r2SCAN+rVV10 with HSE06 band edges gives a face-centered cubic Pt(110) contact to orthorhombic Sb2S3(100) (remark: this method failed a lab check: a barrier's change between two metals on one substrate) a barrier height Φ_Bn of 1.07 eV and a barrier height Φ_Bp of 0.719 eV. In experiments on Pt on Sb2S3, the Schottky barrier for electrons is 0.59 eV (n-type, chemically deposited polycrystalline film, measured at 1 MHz).
r2SCAN+rVV10 with HSE06 band edges predicts that a film of B1 MgO(100) on tetragonal SrTiN2(001) has a valence band offset of MgO with respect to SrTiN2 of -2.42 eV and a conduction band offset of MgO with respect to SrTiN2 of 2.36 eV.